Formula, Symmetry, System, Theory, Remark, Result
Al4P3Sb, Amm2, "neutral Sb-on-Al antisite (next to 2 P and 2 Sb), 32-atom cell", LDA, doubtful, net magnetic moment of the simulation cell (spin only) 0.000 μ_B
tetragonal CsRbCl2, No. 123, "sulfur-on-chlorine substitution, 1 in 16", PBEsol, -, net magnetic moment of the simulation cell (spin only) 0.998 μ_B
Mg2CdZnO4, Cm, "neutral Mg vacancy (site 2 of 2), 32-atom cell", PBE, "doubtful: the moment doesn't fit the electron count, so bands are partly filled on this k-mesh", net magnetic moment of the simulation cell (spin only) 1.663 μ_B; largest atomic spin magnetic moment 0.364 μ_B
α-quartz silicon dioxide, -, "nitrogen-on-oxygen substitution, 1 in 18", PBEsol, -, net magnetic moment of the simulation cell (spin only) 1 μ_B; largest atomic spin magnetic moment 0.536 μ_B